| compound | space group | case | functional | remark | result |
|---|---|---|---|---|---|
| bixbyite In$_{2}$O$_{3}$ | Ia-3 | complex formed by Al incorporated on the In sublattice and Ga incorporated on the In sublattice (AlIn–GaIn), charge +1, spin 1/2, on the In site with 6 O at a mean 2.18 Å and the In site with 6 O at a mean 2.19 Å, about C1 symmetry, nucleus: In with 6 O at 2.09 to 2.36 Å, 4.77 Å from the atom with the most spin | PBEsol on HSE06 geometries | the isotropic part lacks core polarization | A$_{iso}$(¹¹⁵In) -55.2 MHz; ¹¹⁵In anisotropic HF coupling A$_{aniso}$ (A∥ = A$_{iso}$ + 2A_aniso) 2.41 MHz |
| β-Si$_{3}$N$_{4}$ | - | Tc incorporated on the Si sublattice (TcSi), spin-polarized, total moment 0 μB at charge state -1 and 1 μB at charge state -2 | r2SCAN + one-dimensional multiphonon theory with HSE06 coupling | the carrier changes its orbital on the way; from an extrapolated curve; such values missed their lab check badly, and real capture can be far faster | direct multiphonon-emission cross section for conduction-band electron capture at 300 K, q = -1 1.6e-17 cm² |
| wurtzite AlN | - | complex formed by Hf incorporated on the Al sublattice and Li incorporated on the Al sublattice (HfAl–LiAl), charge +1, spin 1, about Cs symmetry, nucleus: Hf with 5 N at 1.99 to 2.82 Å, part of the defect, 4.43 Å from the atom with the most spin | DD-PBE0 on HSE06 geometries | - | atomic spin population (Voronoi partitioning) 0.003 electrons |
| Ir(111) (clean) | - | band of the rock of CH3 bonded to C (mixed with the twist of CH2 bonded to C and Ir; the 3rd highest in wavenumber of 3 such; one mode per cell) at the reacting site after the step ZnEt* → Zn* + Et* (earlier: ZnEt2 dissociates at its bond to Et), simulation cell of 1.0 nm² | rev-vdW-DF2 | such values missed their lab check in r2SCAN+rVV10; the product may have lower forms | harmonic vibrational wavenumber ν̃ 888 1/cm |
| SiH$_{2}$I$_{2}$ adsorbed on I-precovered (5.2 nm⁻²) Si-terminated NbSi$_{2}$(10-12) | - | A = 1.53 nm² | rev-vdW-DF2 | this method missed its lab check on clean surfaces; the surface itself rearranges; an adsorbate has partly split; an adsorbed state may be short-lived; it may split as it lands; it binds differently on the clean surface | ΔΔE_ads vs. clean surface (positive = weaker binding) 0.86 eV |
| H-covered GaN(0001) | - | neutral Ca atom on Ga's site, H on three top atoms in four, 1.05 nm² cell | HSE06-D3(BJ)//r2SCAN+rVV10 | r2SCAN+rVV10 missed its lab check; includes a rearrangement of the surface; its electronic state is in doubt; may include the trapping of the dopant's carrier; the polar slab has an unscreened field | segregation energy from the fifth atomic layer to a threefold top-layer site (negative if favourable) -1.84 eV; segregation energy from the fifth to the third atomic layer (negative if favorable) -0.54 eV |
| gaseous Zr(CH3C(O)O)Cl3 | - | - | ωB97X-D3(BJ) | - | dipole moment μ 4.64 D |
| hydroxylated α-Al2O3(0001), with 15.3 bridging OH per nm² | - | band of the Al-O stretch of OH bonded to two Al (mixed with the rock of CH3 bonded to Si; antisymmetric Si-C stretch of CH3 bonded to Si; one mode per cell) at the reacting site before the step O-SiMe3* + ZnEt2 → O-ZnEt* + SiMe3Et (earlier: SiMe3(NMe2) binds at O-H and loses NMe2 as HNMe2), 1.4 nm² cell | r2SCAN+rVV10 | not checked against measurements | infrared intensity I$_{⊥}$ (per cell, field perpendicular to the surface plane) 13 km/mol |
| β-Ga$_{2}$O$_{3}$(010), fluorinated to 2.9 nm⁻² terminal and 8.7 nm⁻² bridging F | - | Cl atom (in Cl3Hf; bonded to Hf; one of 2 alike) of reacted HfCl4 (split into Cl3Hf (on F and Ga) and Cl (on Ga)), surface coverage 0.73 nm⁻² | r2SCAN ΔSCF on r2SCAN+rVV10 geometries | not checked against measurements; the surface is metastable, as it has a lower form; other products may be lower | Cl 2p3/2 core-electron binding energy shift (ΔCEBE) relative to Cl bound to Hf in an isolated HfCl$_{4}$ molecule -1.02 eV; Cl 2p3/2 CLS in the initial-state approximation, relative to Cl bonded to Hf in isolated HfCl$_{4}$ molecules -0.11 eV; electronic relaxation part of the chlorine 2p3/2 XPS shift, referenced to Cl attached to Hf in HfCl$_{4}$ vapour -0.91 eV |
| short-circuited Mo(110)/wurtzite Al$_{0.67}$Sc$_{0.33}$N(0001)/Mo(110) capacitor | - | 8 cation planes thick, ordered alloy with zigzag chains of the rarer cation, bcc Mo strained to fit the film, abrupt single-domain model, with 1/3 N removed for each outermost cation at its top interface | RPBE on r2SCAN+rVV10 geometries | not checked against measurements | ΔΦ$_{Bn}$ (mean of top and bottom interfaces, up minus down polarization) -0.10 eV; net energy change on reversing the polarization from down to up 0.44 J/m^2 |
| antiparallel bilayer of Bi2SeTe2 sliding from AbCaB CbAcB to AbCaB AcBaC stacking | - | stacking order: bottom → top, anions: uppercase | rev-vdW-DF2 | the same calculation in r2SCAN+rVV10 missed its lab check; sensitive to the choice of valence shells | shear domain wall width (Frenkel-Kontorova model) 3.36 nm |
| V$_{2}$AlC | P6$_{3}$/mmc | Re incorporated on the Al sublattice (Re$_{\mathrm{Al}}$) | PBEsol on r2SCAN geometries | not checked against measurements | Re impurity formation energy, referenced to bulk Re and bulk Al 1.06 eV |
| amorphous mixed oxide of indium, gallium and zinc in the atomic proportions 1:2:1 | - | Ga atom (bonded to 4 O; 2.78 Å from the defect) at an O vacancy holding two H (charge +2; as one H on metal and a hydroxyl; the missing O was bonded to 2 Ga and 1 Zn; nearest metals Ga at 1.6 Å, Zn at 2.7 Å, Ga at 2.8 Å, Ga at 2.8 Å and Ga at 3.1 Å) | HSE06 on r2SCAN geometries | such values missed their lab check; a learned potential made the glass | quadrupole interaction constant C_Q of the ⁷¹Ga nucleus -10.5 MHz |
| Si(111), with one F on each top Si atom | - | etch step F2(g) → F (on a further Si) + F (on its neighbour Si and a further Si), with the surface's Si-Si parted (the first reaction of F2 near the Si-Si back bond of (*Si)3SiF), 1.15 nm² cell | HSE06-D3(BJ)//r2SCAN+rVV10 | r2SCAN+rVV10 missed its lab check on barriers; a structure isn't fully relaxed; another bond may react more easily | transition state energy with respect to the separated reactants 0.35 eV |
| Mo GB diffusion in bcc W (along the Σ3(112)[1-10] STGB) | - | - | RPBE | the same calculation in r2SCAN missed its lab check | substitutional molybdenum energy relative to the most stable molybdenum state there 0.00 eV; energy of the Mo_W–v_W pair above the most favourable Mo configuration there 2.82 eV |
| the gas-phase protolysis TaH3Cp2 + CH3CH2OH → TaH3(CH3CH2O)Cp + CpH | - | - | transition-state theory with Eckart tunneling on PBE0-D3(BJ)//ωB97X-D3(BJ) | the same calculation in ωB97M-V missed its lab check on rates; part of the path wasn't followed, so the barrier may be higher | log₁₀[k$_{∞}$(100 °C)/(cm³ molec⁻¹ s⁻¹)] -32.2; log₁₀[k$_{∞}$(200 °C)/(cm³ molec⁻¹ s⁻¹)] -28.5; log₁₀[k$_{∞}$(300 °C)/(cm³ molec⁻¹ s⁻¹)] -26.0; log₁₀[k$_{∞}$(400 °C)/(cm³ molec⁻¹ s⁻¹)] -24.2 |
| dangling bond of Si3≡Si• type near the Si(001)/HfSiO$_{4}$ interface | - | 0.6 Å into the Si from interface 1, the upper (001) face of Si against HfSiO4, total charge 0, reaction: Si• + H2S → Si-SH + H | RPBE | one path at one site in one model; the released atom ends up bonded, not free; an end point may not be fully relaxed; not checked against measurements | ΔE$_{FS}$ vs. DB⁰ + H$_{2}$S(g) 1.51 eV |
| one Ca atom on free-standing monolayer 1H-MoTe2 with one Mo vacancy | - | - | r2SCAN+rVV10 | not checked against measurements; leaving the opening costs more | permeation barrier across the sheet, referenced to the lowest-energy site 2.62 eV |
| wurtzite GaN | - | Os incorporated on the Ga sublattice (OsGa), charge 0, spin 1/2, about Cs symmetry, nucleus: Os with 4 N at 1.98 to 2.07 Å, part of the defect and with the most spin | r2SCAN on HSE06 geometries | - | atomic spin population (Voronoi partitioning) 0.596 electrons |
| monoclinic HfO2 | P21/c | Nb on Hf's site next to interstitial N, charge +1, spin 1/2, about C1 symmetry, nucleus: Nb with 7 O at 1.98 to 2.29 Å and 1 N at 2.09 Å, part of the defect, 2.09 Å from the atom with the most spin | PBEsol on HSE06 geometries | not checked against measurements; this charge is never the stable one; the sign means little, as η is near 1 | C$_{Q}$(⁹³Nb) 65.1 MHz |
| aqueous cleavage of the Si-C bond of Si(OH)2-CH2 in the ring Si(OH)2CH2(SiH2CH2) (a cluster model of SiC or SiCO) by HF | - | with 3 extra explicit water molecules and 1 M etchant, via an associative route | DLPNO-CCSD(T)/CBS//B3LYP-D4 plus ωB97M-V/SMD solvation | this method missed its lab check; the change with temperature is unreliable | log₁₀(k$_{TST}$/s⁻¹) per bond (80 °C, [etchant] = 1 M) -4.2 |
| monoclinic ZrO$_{2}$ | P2$_{1}$/c | Nb incorporated on the Zr sublattice (NbZr), spin-polarized, total moment 0 μB at charge state +1 and 1 μB at charge state 0 | r²SCAN | such energies were too low in their lab check | photon energy of vertical emission on electron capture at charge +1, if radiative 0.19 eV; E$_{abs}$ for electron photoemission to the conduction band from q = 0 (vertical) 1.73 eV |
| amorphous mixed oxide of indium, gallium and zinc in the atomic proportions 1:4:1 | - | O atom (bonded to 2 In and 1 Ga at 1.82 to 2.48 Å), defect-free, melt-quenched sample 7 | r²SCAN | such values missed their lab check; a learned potential made the glass; the sign means little, as η is near 1 | C_Q(¹⁷O) 4.75 MHz; EFG tensor asymmetry 0.91 |
| amorphous-phase La$_{2}$Si$_{2}$O$_{7}$ | - | reaction Si-O + H2 → Si-H + H-O of one molecule with one Si-O bond, at a representative 1.61 Å Si–O bond, with the attacked Si coordinated by 4 O, and the leaving O by 1 Si and 2 La at 100° and 143° to that bond | r2SCAN+rVV10 | barely checked against measurements; a learned potential made the glass; probably about 0.2 eV too low, to judge by coupled cluster on molecules; the search is unsure in glasses with a metal; includes the molecule's move from another atom, where it may react more easily; the attacked bond doesn't fully break | reaction barrier measured from the molecule's most stable state beside the bond 1.72 eV |
| amorphous In-Ga oxide (In:Ga = 1:2) | - | O atom (bonded to 2 In and 1 Ga at 1.84 to 2.28 Å), defect-free, quenched sample 6 | HSE06 on r2SCAN geometries | such values missed their lab check; a learned potential made the glass | C_Q(¹⁷O) 5.10 MHz |
| rutile SnO2 | P42/mnm | Mn on Sn's site, charge -1, spin 2, about C2h symmetry, nucleus: Mn with 6 O at 1.95 to 2.12 Å, part of the defect and with the most spin | r2SCAN on HSE06 geometries | - | atomic spin population (Voronoi partitioning) 3.758 electrons |
| elementary step CH$_{3}$CH* + O* → CH$_{2}$CH* + OH* on Rh(100) | - | - | harmonic transition-state theory on rev-vdW-DF2 | this method missed its lab check on barriers; a lower path, on which other bonds change too, may exist | log10 of the forward rate coefficient in s⁻¹ per surface site at 200 °C, for unit coverages of the reactants 1.5; log10 of the forward rate coefficient in s⁻¹ per surface site at 300 °C, for unit coverages of the reactants 3.4; log10 of the forward rate coefficient in s⁻¹ per surface site at 400 °C, for unit coverages of the reactants 4.7; log10 of the backward rate constant in site⁻¹ s⁻¹ at 300 °C and unit coverages 1.3 |
| hafnon (HfSiO$_{4}$) | - | Cu incorporated on the Hf sublattice (CuHf), charge -2, spin 1/2, about C2v symmetry, nucleus: Cu with 4 O at 2.06 to 2.11 Å, part of the defect and with the most spin | PBEsol on HSE06 geometries | transition-metal guests' couplings missed their lab check; much of the isotropic part may be the PAW potential's error; the orbital term is left out, and may be large | isotropic hyperfine coupling constant a$_{iso}$ for ⁶³Cu -203 MHz |
| reaction MoF$_{6}$* → MoF$_{5}$* + F* on Si-terminated Mo$_{3}$Si(110) precovered with 5.9 CH$_{3}$ per nm² | - | A = 1.35 nm² | harmonic transition-state theory on RPBE//rev-vdW-DF2 | the layer rearranges into a higher form than its reference, and a lower one may exist; DFT didn't follow the whole path; may be too fast, as any rise to the separated fragments isn't counted | base-10 logarithm of the forward reaction rate constant in s⁻¹ at 200 °C -0.5; base-10 logarithm of the forward reaction rate constant in s⁻¹ at 300 °C 1.6; base-10 logarithm of the forward reaction rate constant in s⁻¹ at 400 °C 3.0 |
| interfacial N at coincident Cu(001)/TiN(001) | - | most stable interstitial site, solute density one per 0.83 nm², cells matched 13:9 at the surfaces, in-plane twist 33.7°, TiN strains 1.5% and 1.5% | r²SCAN | not checked against measurements; an idealized interface, with no sites tried inside the TiN | solute binding energy relative to an interstitial site in bulk Cu, negative if bound -1.80 eV |
| TaSi2 | P6222 | Re migration by the vacancy mechanism, on Ta's site, paired with a vacancy of Ta | optB86b-vdW on r2SCAN geometries | not checked against measurements | impurity–vacancy binding energy (positive if attractive) 0.32 eV |
| amorphous mixed oxide of indium, gallium and zinc in the atomic proportions 4:1:1 | - | Zn atom (bonded to 4 O; 2.02 Å from the defect) at an O vacancy holding one H (charge -1; as H on metal; the missing O was bonded to 2 In, 1 Ga and 1 Zn; nearest metals Zn at 2.0 Å, In at 2.2 Å, In at 2.3 Å, Ga at 2.5 Å and Ga at 3.3 Å) | r²SCAN | such values missed their lab check; a learned potential made the glass; it may ionize in a larger cell; metals trap two of the electrons, and in HSE06 such forms are almost never as stable as charge +1 | ⁶⁷Zn quadrupolar coupling constant C_Q -31.7 MHz; EFG tensor asymmetry 0.69 |